Formula  Symmetry  System  Functional  DOS near EF (about ±0.2 eV) [states/eV per atom]
TiRu5Si4(101) slab  P4/mmm, no. 123  slab thickness = 8.6 Å  HISS  0.285